Simulation summary

Compound, Space group, Case, Functional, AMSET input high-frequency relative permittivity
ZrSnO3, "R-3, #148", -, perturbation theory (r2SCAN), 4.3
Ag2CdSiTeS3, Cm, -, perturbation theory (r2SCAN), 6.7
LiSiS2, "P2/m, #10", -, perturbation theory (r2SCAN), 4.9
LiZn2F5, "C2/c, #15", "temperature: 900, bands: hse06, carriers: electrons, doping: 19", perturbation theory (r2SCAN), 2.3
Zn5Te4S, "I-4, #82", "temperature: 900, bands: hse06, carriers: electrons, doping: 19", perturbation theory (r2SCAN), 7.5
TlTeI3, P21/c, "temperature: 900, bands: hse06, carriers: holes, doping: 19", perturbation theory (r2SCAN), 7.2
ZrOTe, "P4/nmm, #129", -, perturbation theory (r2SCAN), 10.6
Na2ZnSiO4, Pc, "temperature: 600, bands: hse06, carriers: electrons, doping: 19", perturbation theory (r2SCAN), 2.6
Bi3SbO7, "P-1, #2", -, perturbation theory (r2SCAN), 5.3
SnP2S6, R3, -, perturbation theory (r2SCAN), 6.2
tetradymite (Bi2Te2S), R-3m, "temperature: 600, bands: hse06, carriers: holes, doping: 19", perturbation theory (r2SCAN), 17.7
Ga4SnO8, C2/m, -, perturbation theory (r2SCAN), 3.6
ZnBe2Te3, "Cc, #9", -, perturbation theory (r2SCAN), 7.2
Tl2Cu2SnS4, "Ibam, #72", -, perturbation theory (r2SCAN), 9.3
CdAlSbS, R3m, -, perturbation theory (r2SCAN), 7.6
As2Te2Se, R-3m, "temperature: 900, bands: hse06, carriers: holes, doping: 19", perturbation theory (r2SCAN), 32.9
MgSb2O6, P42/mnm, -, perturbation theory (r2SCAN), 3.8
Ag2CdSnTe4, "I-4, #82", "temperature: 600, bands: hse06, carriers: electrons, doping: 19", perturbation theory (r2SCAN), 11.2
AgCdGaTe3, "Cc, #9", "temperature: 600, bands: hse06, carriers: electrons, doping: 19", perturbation theory (r2SCAN), 9.2
AgCuZnSiTe4, "I-4, #82", "temperature: 600, bands: hse06, carriers: holes, doping: 19", perturbation theory (r2SCAN), 10.0
ZnAlBS4, "I-4, #82", -, perturbation theory (r2SCAN), 5.2
K2ZnTe2, Ibam, -, perturbation theory (r2SCAN), 4.5
Zn3Al2Te6, "R3, #146", -, perturbation theory (r2SCAN), 7.4
Ba2Bi2O5, "P21/c, #14", -, perturbation theory (r2SCAN), 4.8
Cu2GaAlSe2S2, "C2, #5", -, perturbation theory (r2SCAN), 7.3
NaSb3O4Br2, "Amm2, #38", -, perturbation theory (r2SCAN), 5.5
HgZn3Se4, "Pmn21, #31", -, perturbation theory (r2SCAN), 7.2
AgCdAlTe3, I-42d, "temperature: 600, bands: hse06, carriers: electrons, doping: 19", perturbation theory (r2SCAN), 7.6
Cd5OS4, "I-4, #82", "temperature: 600, bands: hse06, carriers: electrons, doping: 19", perturbation theory (r2SCAN), 5.7
Zn2SiTe4, I-4, "temperature: 600, bands: hse06, carriers: electrons, doping: 19", perturbation theory (r2SCAN), 8.7
MgZnSeS, P3m1, -, perturbation theory (r2SCAN), 4.9
Mg5Te4S, "I-4, #82", "temperature: 600, bands: hse06, carriers: electrons, doping: 19", perturbation theory (r2SCAN), 4.8